{"formula": "palladium selenite (PdSeO3)", "sg": "P2_1/m, No. 11", "case": "under biaxial strain of -0.8% in the (001) plane", "xc": "r2SCAN+rVV10", "largest Pd–ligand distance in the first coordination shell [Å]": 2.020}
{"formula": "Pd2Ti3W", "sg": "Cmmm, No. 65", "case": "at 4.5 gigapascals", "xc": "r2SCAN", "largest Pd–ligand distance in the first coordination shell [Å]": 3.193, "volume change [%]": -2.384}
{"formula": "palladium tetrafluoride (PdF4)", "sg": "Fdd2, No. 43", "case": "under biaxial strain of +1.6% in the (001) plane", "xc": "r2SCAN", "largest Pd–ligand distance in the first coordination shell [Å]": 2.032, "lattice strain Δd/d0 of the (001) planes [%]": -2.185}
{"formula": "BPd2", "sg": "Pnnm, No. 58", "xc": "r2SCAN", "largest Pd–ligand distance in the first coordination shell [Å]": 2.135}
{"formula": "As4PdSr3", "sg": "Immm, No. 71", "case": "under biaxial strain of +2.4% in the (001) plane", "xc": "r2SCAN", "largest Pd–ligand distance in the first coordination shell [Å]": 2.520, "lattice strain Δd/d0 of the (001) planes [%]": -1.869}
{"formula": "NbPdWZr", "sg": "Immm, No. 71", "case": "uniaxially strained by -2% along [010]", "xc": "r2SCAN", "largest Pd–ligand distance in the first coordination shell [Å]": 3.443, "average strain perpendicular to the loading direction [%]": 0.690}
{"formula": "PdTi5", "sg": "Cmmm, No. 65", "case": "uniaxially strained by +3% along [100]", "xc": "r2SCAN", "largest Pd–ligand distance in the first coordination shell [Å]": 2.765, "average strain perpendicular to the loading direction [%]": -1.179}
{"formula": "Cl5F3Pd2", "sg": "Cm, No. 8", "case": "under biaxial strain of -2.4% in the (001) plane", "xc": "r2SCAN", "largest Pd–ligand distance in the first coordination shell [Å]": 2.439, "lattice strain Δd/d0 of the (001) planes [%]": 2.756}
{"formula": "B19 TiPd", "sg": "Pmma", "case": "+2.4% biaxial strain in the (100) plane", "xc": "r2SCAN", "largest Pd–ligand distance in the first coordination shell [Å]": 2.964, "lattice strain Δd/d0 of the (100) planes [%]": -2.278}
{"formula": "AsPdSb", "sg": "Pmn2_1, No. 31", "xc": "r2SCAN", "largest Pd–ligand distance in the first coordination shell [Å]": 2.668}
{"formula": "palladium diselenide (PdSe2)", "sg": "P2_1/c, No. 14", "case": "under biaxial strain of -2% in the (001) plane", "xc": "rVV10", "largest Pd–ligand distance in the first coordination shell [Å]": 2.507}
{"formula": "Cu2Pd", "sg": "C2/m, No. 12", "case": "at 2 gigapascals", "xc": "r2SCAN", "largest Pd–ligand distance in the first coordination shell [Å]": 2.753, "volume change [%]": -1.141}
{"formula": "AgO2Pd", "sg": "Pmmm, No. 47", "case": "under biaxial strain of -2% in the (001) plane", "xc": "r2SCAN", "largest Pd–ligand distance in the first coordination shell [Å]": 2.001, "lattice strain Δd/d0 of the (001) planes [%]": 2.050}
{"formula": "Cs3RbPd2Te4", "sg": "C2", "case": "at 4 GPa", "xc": "r2SCAN", "largest Pd–ligand distance in the first coordination shell [Å]": 2.641, "volume change [%]": -12.42}
{"formula": "LaO10Pd4Y3", "sg": "Pm, No. 6", "case": "under biaxial strain of +2.4% in the (001) plane", "xc": "r2SCAN", "largest Pd–ligand distance in the first coordination shell [Å]": 2.083, "lattice strain Δd/d0 of the (001) planes [%]": -2.558}
{"formula": "Ni2PdPtV2", "sg": "Pmm2, No. 25", "case": "under biaxial strain of -0.5% in the (100) plane", "xc": "r2SCAN", "largest Pd–ligand distance in the first coordination shell [Å]": 2.678, "lattice strain Δd/d0 of the (100) planes [%]": 0.456}
{"formula": "WPd2", "sg": "Immm", "case": "+1% biaxial strain in the (001) plane", "xc": "r2SCAN", "largest Pd–ligand distance in the first coordination shell [Å]": 2.789, "lattice strain Δd/d0 of the (001) planes [%]": -0.682}
{"formula": "Ge3NiPd2Ti3", "sg": "Amm2, No. 38", "case": "uniaxially strained by +3% along [100]", "xc": "r2SCAN", "largest Pd–ligand distance in the first coordination shell [Å]": 3.070, "average strain perpendicular to the loading direction [%]": -0.974}
{"formula": "PdY", "sg": "Cmcm, No. 63", "case": "uniaxially strained by +1.2% along [010]", "xc": "r2SCAN", "largest Pd–ligand distance in the first coordination shell [Å]": 3.000, "average strain perpendicular to the loading direction [%]": -0.423}